1. strontium erbium indium bromide SrErInBr6 [P-31c]: r2SCAN+rVV10 ΔH_f -1.88 eV/atom
2. Se2O5 [P21/c]: HSE06 theoretical direct band gap 4.68 eV, theoretical band gap with SOC 4.67 eV
3. thorium platinum phosphide Th2PtP2 [P63/mmc]: r2SCAN theoretical band gap with SOC 0.00 eV
4. Na2Cu2(P2O7)F2 [C2/c]: r2SCAN+U average spin moment per Cu atom including induced moments 1 μ_B
5. lithium manganese oxide Li8MnO6 [R-3]: r2SCAN+U shifted to the HSE06 gap n_o(589 nm) 1.95, refractive index n_c at 589 nm 1.98
6. Na4FeCl6F [F-43m]: r2SCAN+U+rVV10 Fe 3d orbital occupancy per atom 5.7, Fe 3d-band center vs. VBM (occupied states) -5.79 eV, Cl 3p orbital occupancy per atom 5.7, Cl 3p-band center vs. VBM (occupied states) -1.18 eV, F 2p orbital occupancy per atom 5.8, F 2p-band center vs. VBM (occupied states) -2.20 eV
7. RhPt2Zn [Cmmm]: r2SCAN Fermi-level density of states 0.73 per eV per atom
8. calcium manganese oxide CaMnO3 [R-3]: r2SCAN+U average Bader volume of Ca 11.5 Å³, average Bader volume of Mn 6.9 Å³, average Bader volume of O 13.1 Å³
9. C3H11NO7P2Zn [P-1]: r2SCAN+rVV10 shifted to the HSE06 gap refractive index at 589 nm at 36° to the c axis 1.59, refractive index at 589 nm for light polarized at 49° to a 1.61, refractive index at 589 nm for light polarized at 42° to b 1.62
10. Sr2LaAu3 [Cmmm]: r2SCAN average Bader volume of Sr 19.8 Å³, average Bader volume of La 22.3 Å³, average Bader volume of Au 34.3 Å³
11. Sr4TiN4 [P-1]: r2SCAN density-of-states mass of conduction electrons 0.53 m_e, effective density of states for electrons at T = 300 K 9.6e+18 per cm³, CB1–CB2 separation 0.37 eV, m_h* 1.6 m_e, density of states effective mass of holes 2.0 m_e, 300 K effective density of valence-band states N_V 7.2e+19 per cm³
12. HfIr4Sn6 [I-42m]: r2SCAN Hf 5d orbital occupancy per atom 2.7, band center ε_5d − E_F of occupied Hf states -2.89 eV, Ir 5d orbital occupancy per atom 8.2, band center ε_5d − E_F of occupied Ir states -3.46 eV, Sn 5s orbital occupancy per atom 1.4, band center ε_5s − E_F of occupied Sn states -8.39 eV